B4Os5Pt [P-6m2, no. 187] was studied in r2SCAN meta-GGA, where its bulk modulus B equals 353 GPa.
Within r2SCAN meta-GGA, NiRu2Te6 [P-3] is found to have a bulk modulus B of 89 GPa.
Within r2SCAN+U, Mg4NiO5 [R-3m] is found to have a bulk modulus B of 175 GPa.
Within r2SCAN meta-GGA, B5C5Na4 [Ima2, no. 46] is found to have a bulk modulus B of 129 GPa.
IrSb2Ta9 [P-4m2, no. 115] was studied in r2SCAN+rVV10, where its bulk modulus B equals 219 GPa.
C6CaTh3 [R3c, no. 161] was studied in r2SCAN meta-GGA, where its bulk modulus B equals 102 GPa.
AgCl2Li [R-3m, no. 166] was studied in r2SCAN+rVV10, where its bulk modulus B equals 43 GPa.
AsO3RbSr [P213, no. 198] was studied in DFT (PBEsol), where its bulk modulus B equals 32 GPa.
Within r2SCAN+rVV10, CdGa2GeSb4 [I-4, no. 82] is found to have a bulk modulus B of 52 GPa.
Within r2SCAN meta-GGA, B4Co4CuFeNi2 [Pm, no. 6] is found to have a bulk modulus B of 244 GPa.
GeO8Zn6 [P-42m, no. 111] was studied in r2SCAN meta-GGA, where its bulk modulus B equals 123 GPa.
GaNiTa [Pnma, no. 62] was studied in r2SCAN meta-GGA, where its bulk modulus B equals 205 GPa.
Au5Cs2In8 [P-3m1, no. 164] was studied in r2SCAN meta-GGA, where its bulk modulus B equals 34 GPa.
AsO12Sb3Tl2 [P312, no. 149] was studied in r2SCAN+rVV10, where its bulk modulus B equals 110 GPa.
B3FeW3 [Cmcm, no. 63] was studied in r2SCAN meta-GGA, where its bulk modulus B equals 337 GPa.
beta-MnO2 [P42/mnm] was studied in r2SCAN+U, where its bulk modulus B equals 250 GPa. In experiments on it, the bulk modulus is 260 GPa (pyrolusite, isothermal).